Simulation summary

PBE+D3(BJ) run on HfZrVSe6 (P3m1), sheet, 2 layers finished: density of states within about 0.2 eV of the Fermi level = 0.500 states/eV per atom, spin polarisation near the Fermi level = 39.40 %, largest spin moment on one atom = 1.713 μB
r2SCAN+rVV10 run on (10-10)-oriented MoRuP surface (P-62m, no. 189), 21.0 Å thick layer finished: density of states within about 0.2 eV of the Fermi level = 0.869 states/eV per atom
r2SCAN+rVV10 run on (1 1 0)-oriented Cu surface (Fm-3m, no. 225), 6.3 Å thick layer (remark: doubtful) finished: density of states within about 0.2 eV of the Fermi level = 0.266 states/eV per atom
DFT (LDA) run on VOBr (Pmmn, no. 59), two-dimensional structure, 1 monolayer finished: density of states within about 0.2 eV of the Fermi level = 0.862 states/eV per atom, spin polarisation near the Fermi level = 100 %, largest spin moment on one atom = 1.923 μB
rSCAN run on (1 0 1)-oriented BaIr2P2 surface (I4/mmm, no. 139), 11.3 Å thick layer finished: density of states within about 0.2 eV of the Fermi level = 0.338 states/eV per atom
DFT-PBE run on (0 1 0)-oriented TiTa surface (Cmmm, no. 65), 13.9 Å thick layer finished: density of states within about 0.2 eV of the Fermi level = 1.781 states/eV per atom
revPBE run on (1 0 0)-oriented Pd2GeSi surface (Pmn21, no. 31), 3.5 Å thick layer finished: density of states within about 0.2 eV of the Fermi level = 0.468 states/eV per atom
SCC-DFTB (tight binding) run on (11-20)-oriented Ag surface (R-3m, no. 166), 5.7 Å thick layer finished: density of states within about 0.2 eV of the Fermi level = 0.366 states/eV per atom
DFT-PBE run on VBC (P-6m2, no. 187) finished: density of states within about 0.2 eV of the Fermi level = 0.627 states/eV per atom, mean Fermi velocity = 4.461 10⁵ m/s
DFT-PBEsol run on (0 0 1)-oriented ZrNi4As2 surface (P42/mnm, no. 136), 5.6 Å thick layer finished: density of states within about 0.2 eV of the Fermi level = 0.871 states/eV per atom
DFT-PBEsol run on PdNi (P-3m1), (10-10) surface, 9.2 Å film finished: density of states within about 0.2 eV of the Fermi level = 1.638 states/eV per atom, spin polarisation near the Fermi level = -66.80 %, largest spin moment on one atom = 0.792 μB
DFT (LDA) run on (0 0 1)-oriented Pt surface (Fm-3m, no. 225), 11.9 Å thick layer (remark: doubtful) finished: density of states within about 0.2 eV of the Fermi level = 1.971 states/eV per atom
DFT-PBE run on (1 1 0)-oriented B2 CoTi surface (Pm-3m, no. 221), 16.9 Å thick layer (remark: doubtful) finished: density of states within about 0.2 eV of the Fermi level = 0.838 states/eV per atom, largest spin moment on one atom = 0.964 μB
DFT-PBE run on (11-20)-oriented HfZr surface (P-6m2, no. 187), 6.4 Å thick layer (remark: doubtful) finished: density of states within about 0.2 eV of the Fermi level = 1.107 states/eV per atom
DFT-PBE run on (0001)-oriented ScZn3 surface (P63/mmc, no. 194), 4.4 Å thick layer (remark: doubtful) finished: density of states within about 0.2 eV of the Fermi level = 1.103 states/eV per atom
DFT-PBEsol run on Ce2O3 (P-3m1), (0001) surface, 11.9 Å film (remark: doubtful) finished: density of states within about 0.2 eV of the Fermi level = 1.777 states/eV per atom
DFT-PBEsol run on Ni2CuZn3 (P4/mmm), (110) surface, 3.8 Å film (remark: doubtful) finished: density of states within about 0.2 eV of the Fermi level = 0.451 states/eV per atom
DFT-PBEsol run on WMoC2 (P-3m1, no. 164) finished: density of states within about 0.2 eV of the Fermi level = 0.336 states/eV per atom, mean Fermi velocity = 3.857 10⁵ m/s
WC run on Rh, (111) thin film, thickness ~9 Å, Cu replacing the outermost Rh atoms finished: density of states within about 0.2 eV of the Fermi level = 1.253 states/eV per atom
DFT-PBE run on Nb, (110) thin film, thickness ~9 Å, Ag replacing the outermost Nb atoms finished: density of states within about 0.2 eV of the Fermi level = 1.037 states/eV per atom
DFT (LDA) run on Ti2AgIn (P4mm), (110) surface, 7.0 Å film finished: density of states within about 0.2 eV of the Fermi level = 1.450 states/eV per atom
vdW-DF-cx run on (0 1 0)-oriented WMoC surface (P21212, no. 18), 10.5 Å thick layer finished: density of states within about 0.2 eV of the Fermi level = 0.695 states/eV per atom
DFT-PBEsol run on (1 0 0)-oriented CuZnAl4 surface (I422, no. 97), 9.3 Å thick layer finished: density of states within about 0.2 eV of the Fermi level = 0.402 states/eV per atom
DFT-PBEsol run on (0 1 0)-oriented PtPdGe2 surface (Pmc21, no. 26), 12.3 Å thick layer finished: density of states within about 0.2 eV of the Fermi level = 0.480 states/eV per atom